First-principles data

ZrTaFe (Imma)
functional: r2SCAN
principal component of the electric field gradient at the zirconium site: 4.05 ×10²¹ V/m²
electric field gradient asymmetry η at the zirconium nucleus: 0.20
Zr quadrupolar coupling constant CQ (absolute value): 17.2 MHz
highest Zr NQR frequency: 5.13 MHz
principal component of the electric field gradient at the tantalum site: 9.16 ×10²¹ V/m²
electric field gradient asymmetry η at the tantalum nucleus: 0.18

PtBaSi4 (#12)
functional: r2SCAN
principal component of the electric field gradient at the barium site: 6.84 ×10²¹ V/m²
electric field gradient asymmetry η at the barium nucleus: 0.63
Ba quadrupolar coupling constant CQ (absolute value): 39.0 MHz
highest Ba NQR frequency: 20.7 MHz

CuAgRbCl5 (#15)
functional: r²SCAN+U+rVV10
principal component of the electric field gradient at the copper site: -14.3 ×10²¹ V/m²
electric field gradient asymmetry η at the copper nucleus: 0.01
Cu quadrupolar coupling constant CQ (absolute value): 76.2 MHz
highest Cu NQR frequency: 38.1 MHz

Ti2NiIrCu2Al2 (P-4m2)
functional: r2SCAN
principal component of the electric field gradient at the titanium site: 1.47 ×10²¹ V/m²
electric field gradient asymmetry η at the titanium nucleus: 0.85
Ti quadrupolar coupling constant CQ (absolute value): 8.76 MHz
highest Ti NQR frequency: 1.73 MHz
principal component of the electric field gradient at the nickel site: -0.06 ×10²¹ V/m²
electric field gradient asymmetry η at the nickel nucleus: 0.00

Ru3LaSi2 (#191)
functional: r2SCAN
principal component of the electric field gradient at the lanthanum site: 29.4 ×10²¹ V/m²
electric field gradient asymmetry η at the lanthanum nucleus: 0.00
La quadrupolar coupling constant CQ (absolute value): 147 MHz
highest La NQR frequency: 31.4 MHz
principal component of the electric field gradient at the ruthenium site: 7.48 ×10²¹ V/m²
electric field gradient asymmetry η at the ruthenium nucleus: 0.82

Mn2VNb3 (#123)
functional: r2SCAN
principal component of the electric field gradient at the vanadium site: 2.23 ×10²¹ V/m²
electric field gradient asymmetry η at the vanadium nucleus: 0.00
V quadrupolar coupling constant CQ (absolute value): 2.80 MHz
highest V NQR frequency: 0.601 MHz
principal component of the electric field gradient at the manganese site: -1.04 ×10²¹ V/m²
electric field gradient asymmetry η at the manganese nucleus: 0.00

NbTa2Sb (#131)
functional: r2SCAN
principal component of the electric field gradient at the tantalum site: -8.79 ×10²¹ V/m²
electric field gradient asymmetry η at the tantalum nucleus: 0.17
Ta quadrupolar coupling constant CQ (absolute value): 674 MHz
highest Ta NQR frequency: 144 MHz
principal component of the electric field gradient at the niobium site: 0.50 ×10²¹ V/m²
electric field gradient asymmetry η at the niobium nucleus: 0.00

scandium nickel borocarbide (#139)
functional: r2SCAN
principal component of the electric field gradient at the carbon site: -2.19 ×10²¹ V/m²
electric field gradient asymmetry η at the carbon nucleus: 0.00

AlCo4Zr (#216)
functional: r2SCAN
principal component of the electric field gradient at the zirconium site: 0.00 ×10²¹ V/m²
principal component of the electric field gradient at the cobalt site: -4.66 ×10²¹ V/m²
electric field gradient asymmetry η at the cobalt nucleus: 0.00
Co quadrupolar coupling constant CQ (absolute value): 47.3 MHz
highest Co NQR frequency: 10.1 MHz
principal component of the electric field gradient at the aluminum site: 0.00 ×10²¹ V/m²

Ca2InGaF8 (P2/m)
functional: r2SCAN
principal component of the electric field gradient at the calcium site: 3.12 ×10²¹ V/m²
electric field gradient asymmetry η at the calcium nucleus: 0.41
Ca quadrupolar coupling constant CQ (absolute value): 3.08 MHz
highest Ca NQR frequency: 0.649 MHz
principal component of the electric field gradient at the indium site: -8.58 ×10²¹ V/m²
electric field gradient asymmetry η at the indium nucleus: 0.63

NdAsS (Pnma)
functional: r2SCAN
principal component of the electric field gradient at the arsenic site: -30.9 ×10²¹ V/m²
electric field gradient asymmetry η at the arsenic nucleus: 0.23
As quadrupolar coupling constant CQ (absolute value): 233 MHz
highest As NQR frequency: 117 MHz
principal component of the electric field gradient at the sulfur site: -2.44 ×10²¹ V/m²
electric field gradient asymmetry η at the sulfur nucleus: 0.25

Li4AgCl6 (Cc)
functional: r2SCAN
principal component of the electric field gradient at the silver site: -8.76 ×10²¹ V/m²
electric field gradient asymmetry η at the silver nucleus: 0.09